First-principles data

According to DFT-PBEsol, Ni5AuSn2 (Amm2) has a volume of 13 Å³ per atom.
According to PBE+D3(BJ), orthorhombic GeSiO4 (C2221) (remark: doubtful: it includes the strain energy of another functional's geometry) has a formation energy of -2.2 eV per atom.
At the DFT-PBEsol level, rhombohedral YAl3O6 (R3) shows a theoretical band gap of 5.0 eV.
At the PBE+D3(BJ) level, rhombohedral InGaAsSb (R3m) (-3% isotropic strain within the (0001) plane) shows a density of states within about 0.2 eV of the Fermi level of 0.148 states/eV per atom, an energy relative to the unstrained cell of 16.27 meV/atom and a mean in-plane stress, positive in tension of -3.013 GPa.